r²SCAN+rVV10 gives the etch step (*O)3SiCl + HF(g) → (*O)2SiClF + *OH (HF breaking the Si-O back bond) on SiO2(101) surface in the α-cristobalite phase with a silanol number of 4.9 OH/nm² (single silanols) (cell area 1.63 nm²) (remark: charges from the smooth valence density) a Bader charge of the reacting Si atom at the transition state of 3.18 e, a Bader charge of the reacting O atom at the transition state of -1.55 e, a Bader charge of the reacting F atom at the transition state of -0.80 e and a Bader charge of the reacting H atom at the transition state of 0.70 e.